Computed values

Q: What does r2SCAN+D4 give for LiCuS (space group R-3m)?
A: The net magnetic moment μ is 0.00 Bohr magnetons per atom.

Q: What does r2SCAN give for monoclinic LaGdFe2O6 (space group Pm, #6)?
A: The density ρ is 6.74 g/cc and the atomisation energy per atom is 6.07 eV atom⁻¹.

Task: estimate the r2SCAN result for the (011) face of monoclinic Sb2TeO8 (space group P21/c, #14).
Answer: surface energy σ 1.29 J m⁻²

Q: What does r2SCAN, quasi-harmonic to first order give for trigonal YOF?
A: The αc (300 K, r²SCAN) is 15.8 ppm/°C.

Q: What does HSE06 give for tetragonal ZnBeTe2 (space group I-42d, #122)?
A: The calculated Eg^dir is 2.85 eV, the calculated Eg^SOC is 2.46 eV, the density ρ is 5.38 g/cc and the E_compound − E_competing phases is 11 meV per atom.

Task: estimate the r2SCAN+rVV10 result for trigonal Ra7BaPd2Te2 (space group P3m1, #156).
Answer: V/N 52.5 Å^3/atom

Q: What does Boltzmann equation in PET-MAD, on a structure that the potential relaxed and DFT didn't give for orthorhombic LiCu2VS4 (space group P222, #16) (temperature: 300)?
A: The off-diagonal share of the lattice thermal conductivity at 300 K in an MLIP-based BTE calculation is 2.57 %, the τ_4ph⁻¹/τ_tot⁻¹ for heat-carrying phonons at T = 300 K (machine-learned potential, Boltzmann equation) is 15.1 %, the thermal-conductivity-weighted median phonon mean free path at 300 K from the BTE with a machine-learning interatomic potential is 32.4 nm, the lattice thermal conductivity along the a axis at 300 K from the Boltzmann transport equation with a machine learning interatomic potential is 5.94 W m-1 K-1, the κph,b (300 K, MLIP + BTE) is 1.53 W m-1 K-1 and the lattice thermal conductivity along the c axis at 300 K (BTE, MLIP) is 7.83 W m-1 K-1.

Task: estimate the r2SCAN result for triclinic Ca5Bi3Ti3Ta5O28 (space group P1, #1).
Answer: density ρ 6.84 g/cc, E_compound − E_competing phases 11 meV per atom and atomisation energy per atom 6.42 eV atom⁻¹

Task: estimate the HSE06 result for orthorhombic LuNbO3 (space group Ima2, #46).
Answer: calculated band-gap energy 2.21 eV

Q: What does the Boltzmann equation for a metal (on r2SCAN's electron-phonon coupling, with PBEsol's spin-orbit correction) give for orthorhombic Y4Sb3Te5 (space group Pmm2, #25)?
A: The electron mean free path λ at 300 K (r2SCAN, with any SOC correction) is 13.7 nm, the phonon contribution to the electrical resistivity at 300 K at the r2SCAN level, with any spin-orbit coupling (SOC) correction included is 23.37 μΩ-cm, the r2SCAN resistivity of a square wire of width 8 nm at 300 K, including any spin-orbit correction is 45.0 μΩ-cm, the Drude relaxation time at 300 K (r2SCAN, with any spin-orbit correction) is 10.6 fs, the ratio of the resistivity along the least conductive direction to that along the most conductive is 52.23 and the ρph(300 K) along the most conductive axis is 15.46 μΩ-cm.

Q: What does HSE06 give for Na3Li2CaNbNiAs4 (space group P1)?
A: The calculated Eg^dir is 1.07 eV.

Task: estimate the r2SCAN result for cubic Ca3Al2Si3S12 (space group Ia-3d, #230).
Answer: shear modulus of elasticity 38 GPa and modulus of elasticity 97 GPa

Task: estimate the HSE06 result for orthorhombic Sr2Ru2O7 (space group Cmc21, #36).
Answer: calculated Eg^dir 2.08 eV

Task: estimate the PBEsol result for ZnIn2Ga2O7 (space group P63mc).
Answer: formation energy from the elements -1.74 eV atom⁻¹

Q: What does r2SCAN+rVV10 give for the (101) surface of SeO2 (space group P212121)?
A: The IP is 7.56 eV.

Task: estimate the Meep, on r2SCAN with the gap of HSE06 result for tetragonal SiSe2 (space group I-4, #82).
Answer: extinction ratio of the wire grid at 193 nm 33.4 dB and wire grid polarizer transmission (193 nm) 27 %

Task: estimate the r2SCAN result for the (331) face of cubic MgPd2Sn (space group Fm-3m, #225).
Answer: work function 4.05 eV

Task: estimate the derived from AMSET without the carriers' screening of phonons (r2SCAN's bands fitted to HSE06's, with spin-orbit coupling), and from the phonons' Boltzmann equation (r2SCAN) result for MgCd2ZnSb4 (space group P21) (temperature: 300).
Answer: n-type zT_max at 600 K with κ_lat extrapolated from 300 K 2.32

Q: What does r2SCAN give for orthorhombic NdWN3 (space group Pna21, #33) (gap: own, wavelength: 1550, thickness: 500) (remark: 4f levels left out)?
A: The calculated absorption onset offset E_onset − Eg is 0.26 eV, the calculated Kane energy at the minimum direct band gap is 0.00 eV, the real refractive index (1550 nm) is 3.30 and the birefringence at 1550 nm is 0.284.

Q: What does r2SCAN+U give for cubic Zn6NiO8 (space group Fm-3m, #225)?
A: The V/N is 10.1 Å^3/atom.

Q: What does HSE06 give for orthorhombic Y2WO6 (space group Pbcn, #60)?
A: The formation energy from the elements is -3.10 eV atom⁻¹.
As measured, Y2WO6 (P2/c) has a formation enthalpy of -2929 kJ/mol.

Q: What does r2SCAN give for cubic LiAg6Au (space group Fm-3m, #225)?
A: The density ρ is 10.39 g/cc, the atomisation energy per atom is 2.86 eV atom⁻¹ and the DOS at EF is 0.25 per eV per atom.

Q: What does r2SCAN+rVV10 give for rhombohedral YInSe3 (space group R3m, #160)?
A: The formation energy from the elements is -1.41 eV atom⁻¹.

Q: What does r2SCAN give for Cu4SiPS4 (space group I-4)?
A: The ωp,mid/ωp,max (principal values) is 1, the solar absorption efficiency of a flat surface is 64 %, the T_vis (daylight, 200 nm thick film) is 3 %, the localized surface plasmon resonance quality factor −ε1/ε2 at 555 nm is 0.00, the reflectivity at 555 nm is 20 % and the reflectance difference between polarizations at 555 nm is 5 points.